Computed values

HSE run on Tl2MnSiSe4 [I-42m] (remark: not the ground state) finished: calculated energy band gap = 1.10 eV